First-principles data

* cubic gallium(III) phosphide, As dopant on a Ga site (As_Ga), charge -1, spin 1/2, about C3v symmetry, nucleus: P with 3 Ga at 2.32 Å, 3.17 Å from the atom with the most spin: HSE06 Voronoi spin population of the atom 0.034 electrons, l = 0 projected spin population in the atom's PAW sphere 0.005 electrons, site-projected net spin of p character (PAW sphere) 0.010 electrons, d-orbital spin population in the atom's PAW sphere 0.002 electrons
* hexagonal La2O3 (P-3m1), Al on La's site next to Al on La's site, charge +1, spin 1/2, about C1 symmetry, nucleus: La with 7 O at 2.35 to 2.81 Å, 2.81 Å from the atom with the most spin, mean of 2 alike: r²SCAN on HSE06 geometries Voronoi spin population of the atom -0.005 electrons
* diamond cubic Si (Fd-3m), interstitial Cu, charge 0, spin 1/2, about Td symmetry, nucleus: Si with 4 Si at 2.35 to 2.36 Å, 4.78 Å from the atom with the most spin, mean of 4 alike: r²SCAN on HSE06 geometries (remark: probably depends on the cell's size) Voronoi spin population of the atom 0.029 electrons
* zinc blende gallium(III) arsenide (F-43m), Ga-B pair (Ga_As–B_Ga), charge +1, spin 1/2, about Cs symmetry, nucleus: Ga with 4 As at 2.45 to 2.48 Å, 6.08 Å from the atom with the most spin, mean of 2 alike: PBEsol on HSE06 geometries (remark: probably depends on the cell's size) Voronoi spin population of the atom 0.013 electrons
* baddeleyite-type hafnium dioxide, Nb-F pair (Nb_Hf–F_O), charge 0, spin 1, on the O site with 3 Hf at a mean 2.08 Å, about C1 symmetry, nucleus: Hf with 7 O at 2.05 to 2.26 Å, 3.35 Å from the atom with the most spin: DD-PBE0 on HSE06 geometries Voronoi spin population of the atom 0.007 electrons
* 4H-SiC (P63mc), Mo on Si's site, 4H polytype, charge -1, spin 3/2, on the quasi-cubic site of Si, about Cs symmetry, nucleus: Si with 4 C at 1.84 to 1.90 Å, 3.09 Å from the atom with the most spin, mean of 2 alike: r²SCAN on HSE06 geometries Voronoi spin population of the atom 0.063 electrons
* rutile stannic oxide, N-N pair (N_O–N_O), charge -1, spin 1/2, about Cs symmetry, nucleus: Sn with 6 O at 2.04 to 2.07 Å, 4.7 Å from the atom with the most spin: r²SCAN on HSE06 geometries Voronoi spin population of the atom -0.001 electrons
* 2H-aluminium nitride, Ag dopant on an Al site (Ag_Al), charge -1, spin 1/2, about C3v symmetry, nucleus: Ag with 4 N at 2.14 to 2.18 Å, part of the defect, 2.14 Å from the atom with the most spin: PBEsol on HSE06 geometries Voronoi spin population of the atom 0.289 electrons
* monoclinic ZrO2 (P21/c), S on O's site, charge -1, spin 1/2, on the O site with 3 Zr at a mean 2.09 Å, about C1 symmetry, nucleus: Zr with 6 O at 2.15 to 2.29 Å and 1 S at 2.42 Å, with the most spin: DD-PBE0 on HSE06 geometries Voronoi spin population of the atom 0.359 electrons
* α-quartz silicon dioxide, Li-Mg pair (Li_i–Mg_Si), charge +1, spin 1, about C2 symmetry, nucleus: Si with 4 O at 1.60 to 1.64 Å, 3.3 Å from the atom with the most spin, mean of 2 alike: PBEsol on HSE06 geometries (remark: the ground state is unsure) Voronoi spin population of the atom 0.000 electrons
* cubic yttrium(III) oxide, vacancy-F pair (V_Y–F_O), charge -1, spin 1/2, on the Y site with 6 O at a mean 2.28 Å, about C1 symmetry, nucleus: Y with 6 O at 2.23 to 2.32 Å, 2.3 Å from the atom with the most spin: PBEsol on HSE06 geometries (remark: this charge is never the stable one) Voronoi spin population of the atom -0.007 electrons
* cubic diamond (carbon), Sn-O pair (Sn_C–O_C), charge +1, spin 1/2, about Cs symmetry, nucleus: Sn with 1 O at 1.88 Å and 5 C at 1.88 to 2.58 Å, part of the defect, 2.61 Å from the atom with the most spin: HSE06 Voronoi spin population of the atom 0.014 electrons, l = 0 projected spin population in the atom's PAW sphere -0.002 electrons, site-projected net spin of p character (PAW sphere) 0.001 electrons, d-orbital spin population in the atom's PAW sphere 0.013 electrons, f-electron spin density integrated over the atomic PAW sphere 0.006 electrons
* zinc blende Si0.5Ge0.5, O-F pair (O_i–F_i), an ordered alloy, charge 0, spin 1/2, about Cs symmetry, nucleus: F with 1 Si at 1.69 Å, part of the defect, 4.48 Å from the atom with the most spin: r²SCAN on HSE06 geometries (remark: this charge is never the stable one; sensitive to the k-mesh) Voronoi spin population of the atom 0.010 electrons
* ordered Hf0.5Zr0.5O2 (Pc), Sc-F pair (Sc_Hf–F_O), polar orthorhombic phase, Hf and Zr in alternate (001) planes, charge -1, spin 1/2, on the O site with 2 Hf and 1 Zr at a mean 2.11 Å, about C1 symmetry, nucleus: Zr with 7 O at 2.06 to 2.26 Å, 3.52 Å from the atom with the most spin: PBEsol on HSE06 geometries Voronoi spin population of the atom 0.033 electrons
* hexagonal germanium oxide, H-Hf pair (H_i–Hf_Ge), charge 0, spin 1/2, about C1 symmetry, nucleus: Hf with 4 O at 1.91 to 2.02 Å, part of the defect, 3.07 Å from the atom with the most spin: r²SCAN on HSE06 geometries (remark: this charge is never the stable one) Voronoi spin population of the atom 0.052 electrons
* α-Al2O3 (R-3c), C on Al's site next to La on Al's site, charge +2, spin 1/2, about C1 symmetry, nucleus: Al with 6 O at 1.84 to 1.97 Å, 3.75 Å from the atom with the most spin: PBEsol on HSE06 geometries Voronoi spin population of the atom 0.013 electrons